Calculated properties

Calculations on SrTaNb2O6 in Amm2 (-1.6% uniaxial deformation along [001]) with LDA yield an average volume per atom of 12.2 Å³/atom.
Calculations on YScIn2N4 in Cm (-1% biaxial strain parallel to (100)) with PET-MAD-S 1.6 (machine-learned potential) yield an average volume per atom of 12.6 Å³/atom.
With GGA-PBEsol, we obtain for antiperovskite Mn3GaC in Pm-3m (FM state) an average DOS within approximately ±0.4 eV of the Fermi level of 0.869 states/eV per atom, a spin polarization around the Fermi energy of -28.06 % and a largest atomic spin magnetic moment of 1.336 μB. When Mn3GaC (cubic, Pm-3m) is measured, the ordered moment is 1.8 μB (for Mn, 4.2 K).
Calculations on MgMnSeTe in Pmm2 with PET-OMat-S (machine-learned potential) (remark: not the ground state) yield a polycrystalline shear modulus in the Voigt-Reuss-Hill approximation of 12.41 GPa, an isotropic Young's modulus in the Voigt–Reuss–Hill (VRH) scheme of 33.82 GPa, a Poisson's ratio (Hill) of 0.362, a polycrystalline P-wave velocity of 3.783 km s⁻¹, a shear sound speed (polycrystalline) of 1.757 km s⁻¹ and an elastic-constant Debye temperature TD of 190.7 K.
Calculations on ZrCoH3 in Cmcm with GGA-PBE yield a magnetization M of 0.15 Bohr magnetons per atom.
With GGA-PBE, we obtain for HfTiC2 in Pmmn (+1.5% biaxial strain parallel to (010)) a maximum first-shell bond length around carbon of 2.348 Å and a strain perpendicular to the (010) plane of -0.662 %.
Calculations on cubic perovskite SrTaO3 with GGA-PBEsol yield a formation energy per atom of -2.98 eV atom⁻¹.
Calculations on marcasite FeS2 in Pnnm (+2% biaxial strain in the (001) plane, other dimensions held) with GW (G0W0 from PBE) yield a calculated E_gap of 0.64 eV.
Calculations on HfSnS2Se2 in Cm (+1.6% biaxial strain in the (001) plane) with GGA-PBEsol yield a cell parameter a of 13.02 Å, a unit-cell parameter b of 7.599 Å, a lattice parameter c of 7.314 Å, a ρ_calc of 5.778 g/cm3, an average nearest-neighbour interatomic distance of 2.585 Å and a shortest S–X distance (X in the first shell) of 2.485 Å.
Calculations on CdZnSeTe in P3m1 with MACE-MPA-0 (machine-learned potential) yield an average volume per atom of 29.9 Å³/atom.
Calculations on GaSb in I-4m2 with r²SCAN yield an average DOS within approximately ±0.2 eV of the Fermi level of 0.354 states/eV per atom and an average Fermi velocity of 12.92 10⁵ m/s.
With MACE-MPA-0 (machine-learned potential), we obtain for HfTiSe4 in P-4m2 a formation energy per atom of -0.86 eV atom⁻¹.
With PW91, we obtain for MgHgZnS3 in P3m1 (ε_biax = -2.4% in the (0001) plane, all other strains zero) a calculated direct band gap of 0.991 eV.
Calculations on CuInBr4 in C2/m (using the CuGaBr4 cell parameters) with LDA (remark: doubtful: the gap is so narrow that the bands may be inverted) yield a direction-averaged hole mass mh (harmonic mean) of 1.237 m_0.
Calculations on MgScCH in P4/mmm with SevenNet-l3i5 (machine-learned potential) (remark: without LO-TO splitting) yield a maximum zone-center phonon frequency (no LO-TO splitting) of 862 cm⁻¹.
With SevenNet-0 (machine-learned potential), we obtain for CdSnW2O8 in P2 a lowest zone-center optical phonon frequency (negative if imaginary) of 41.39 cm⁻¹.